First-principles data

trigonal BaSrCo₄O₈ (space group P-3), uniaxial [0001] strain of +1.5% by MACE-MPA-0 (machine-learned potential) -> ΔE vs. the undeformed cell 1.060 meV atom⁻¹, uniaxial normal stress (compression negative) 1.538 GPa
rhombohedral Sb₂Se₂Te (space group R-3m), uniaxial [0001] strain of +1% by rVV10 -> ΔE vs. the undeformed cell 0.316 meV atom⁻¹, uniaxial normal stress (compression negative) 0.338 GPa
tetragonal Ba₂ScTaO₆ (space group P4/mmm), under uniaxial strain of -1.5% in the [001] direction, other dimensions fixed by DFT-r2SCAN -> ΔE vs. the undeformed cell 3.268 meV atom⁻¹, uniaxial normal stress (compression negative) -4.393 GPa
87R-SiC (space group R3m), +2.4% biaxial strain in the (11-20) plane, other dimensions held by Tersoff (force field) -> ΔE vs. the undeformed cell 20.49 meV atom⁻¹, average in-plane stress (σxx + σyy)/2 (tensile > 0) 12.88 GPa
pyrite-type SiN₂, biaxially strained by +1.2% in the (001) plane by PET-OMAD-S+D3(BJ) (machine-learned potential) -> ΔE vs. the undeformed cell 5.278 meV atom⁻¹, average in-plane stress (σxx + σyy)/2 (tensile > 0) 9.529 GPa
tetragonal LiBGeO₄ (space group I-4), biaxially strained by -0.5% in the (110) plane by DFT-PBEsol -> ΔE vs. the undeformed cell 0.416 meV atom⁻¹, average in-plane stress (σxx + σyy)/2 (tensile > 0) -0.929 GPa
anti-CdI2-type Ti₂O, uniaxial [1-100] strain of -1% by CHGNet 0.3.0 (machine-learned potential) -> ΔE vs. the undeformed cell 0.257 meV atom⁻¹, uniaxial normal stress (compression negative) -0.616 GPa
hexagonal Zn₄InAlO₇ (space group P6₃/mmc), uniaxial [1-100] strain of -0.8% by MACE-MPA-0 (machine-learned potential) -> ΔE vs. the undeformed cell 0.331 meV atom⁻¹, uniaxial normal stress (compression negative) -1.104 GPa
cubic Laves phase TiCr₂, uniaxial [111] strain of -2.4% by DFT-r2SCAN (remark: doubtful) -> ΔE vs. the undeformed cell 5.350 meV atom⁻¹
orthorhombic TaNb₂VN₄ (space group Pmm2), biaxially strained by +1% in the (001) plane by PET-OMAD-S+D3(BJ) (machine-learned potential) -> ΔE vs. the undeformed cell 4.302 meV atom⁻¹, average in-plane stress (σxx + σyy)/2 (tensile > 0) 6.890 GPa
orthorhombic RbScGaF₇ (space group Amm2), uniaxial [001] strain of -2.4% by DFT-PBEsol -> ΔE vs. the undeformed cell 2.690 meV atom⁻¹, uniaxial normal stress (compression negative) -2.256 GPa
RuFe2ZnC (space group P4/mmm), +2.4% uniaxial strain along [001] by DFT-PBEsol -> ΔE vs. the undeformed cell 8.986 meV atom⁻¹, uniaxial normal stress (compression negative) 10.50 GPa
Sr2Nb2O7 (space group Cmc21), -1% uniaxial strain along [100] by SevenNet-0 (machine-learned potential) -> ΔE vs. the undeformed cell 0.803 meV atom⁻¹, uniaxial normal stress (compression negative) -1.759 GPa
FeZn13 (space group C2/m), +2.4% biaxial strain in the (001) plane, other dimensions held by PET-OMat-S (machine-learned potential) -> ΔE vs. the undeformed cell 8.981 meV atom⁻¹, average in-plane stress (σxx + σyy)/2 (tensile > 0) 3.812 GPa
tetragonal WMn₂Ge (space group P4/mmm), biaxially strained by +1.5% in the (001) plane by SevenNet-0 (machine-learned potential) (remark: doubtful: it relaxed to a cell whose proportions differ from the given one's by over 8%) -> ΔE vs. the undeformed cell 2.568 meV atom⁻¹, average in-plane stress (σxx + σyy)/2 (tensile > 0) 2.077 GPa
LaY3Hf4O14 (space group R-3m), -1.5% biaxial strain in the (0001) plane, other dimensions held by DFT-PBEsol (remark: doubtful: two programs disagree under PBEsol) -> ΔE vs. the undeformed cell 8.765 meV atom⁻¹
Ga4AlInN6 (space group Cmmm), +1.6% uniaxial strain along [001], other dimensions held by GFN1-xTB (tight binding) -> ΔE vs. the undeformed cell 1.893 meV atom⁻¹, uniaxial normal stress (compression negative) 3.266 GPa
chalcopyrite ZnSiAs₂, uniaxial [001] strain of +3.6% by PET-MAD-S 1.6 (machine-learned potential) -> ΔE vs. the undeformed cell 6.672 meV atom⁻¹, uniaxial normal stress (compression negative) 2.857 GPa
α-quartz GeO2 (space group P3121), -2% uniaxial strain along [0001] by DFT-r2SCAN -> ΔE vs. the undeformed cell 1.906 meV atom⁻¹, uniaxial normal stress (compression negative) -2.019 GPa
triclinic Li₂ZnBr₂I₂ (space group P1), under uniaxial strain of +2% in the [010] direction, other dimensions fixed by MACE-MPA-0 (machine-learned potential) -> ΔE vs. the undeformed cell 0.759 meV atom⁻¹, uniaxial normal stress (compression negative) 0.365 GPa
orthorhombic Fe₁₄AlSn (space group Cmmm), biaxially strained by +2% in the (010) plane by CHGNet 0.3.0 (machine-learned potential) -> ΔE vs. the undeformed cell 5.778 meV atom⁻¹, average in-plane stress (σxx + σyy)/2 (tensile > 0) 3.702 GPa
rhombohedral CdHg₃S₂Te₂ (space group R3m), under uniaxial strain of +2% in the [1-100] direction, other dimensions fixed by DFT-PBEsol -> ΔE vs. the undeformed cell 2.246 meV atom⁻¹, uniaxial normal stress (compression negative) 1.323 GPa
Cu2ZnGeTe4 (space group I-42m), +3.38% shear strain between [001] and [100] by DFT-PBEsol -> ΔE vs. the undeformed cell 3.249 meV atom⁻¹, σ_shear 1.128 GPa
fcc Ru, biaxially strained by +1% in the (111) plane, cell otherwise fixed by EAM (force field) -> ΔE vs. the undeformed cell 8.781 meV atom⁻¹, average in-plane stress (σxx + σyy)/2 (tensile > 0) 10.17 GPa
monoclinic MgZnMo₂O₈ (space group P2), +2.25% shear deformation between [010] and [001] by PET-OMAD-S (machine-learned potential) -> ΔE vs. the undeformed cell 0.871 meV atom⁻¹, σ_shear 1.120 GPa
tetragonal K₂NiH₄ (space group I4/mmm), +1.5% shear deformation between [001] and [100] by DFT-r2SCAN -> ΔE vs. the undeformed cell 0.114 meV atom⁻¹, σ_shear 0.129 GPa
CsCl-type PdIn, biaxially strained by +3% in the (111) plane by PET-OMAD-S (machine-learned potential) -> ΔE vs. the undeformed cell 19.49 meV atom⁻¹, average in-plane stress (σxx + σyy)/2 (tensile > 0) 5.843 GPa
monoclinic H₆InGaN₂F₆ (space group Cm), biaxially strained by -2% in the (001) plane by DFT-r2SCAN -> ΔE vs. the undeformed cell 2.330 meV atom⁻¹, average in-plane stress (σxx + σyy)/2 (tensile > 0) -1.433 GPa
Hf3SSe3Te2 (space group Cm), -0.75% uniaxial strain along [010] by r2SCAN+rVV10 -> ΔE vs. the undeformed cell 0.583 meV atom⁻¹, uniaxial normal stress (compression negative) -0.795 GPa
trigonal Na₂BePbP₂ (space group P3m1), biaxially strained by -2% in the (0001) plane by DFT-PBEsol -> ΔE vs. the undeformed cell 7.769 meV atom⁻¹, average in-plane stress (σxx + σyy)/2 (tensile > 0) -2.873 GPa
orthorhombic MoO₃ (space group Cmcm), under uniaxial strain of +1% in the [010] direction, other dimensions fixed by BEEF-vdW (remark: doubtful: it relaxed to a cell whose proportions differ from the given one's by over 8%) -> ΔE vs. the undeformed cell -0.086 meV atom⁻¹, uniaxial normal stress (compression negative) 0.203 GPa
monoclinic In₆NSb₂PAs₂ (space group Cm), biaxially strained by -1.2% in the (001) plane by MACE-MPA-0 (machine-learned potential) -> ΔE vs. the undeformed cell 1.916 meV atom⁻¹, average in-plane stress (σxx + σyy)/2 (tensile > 0) -0.911 GPa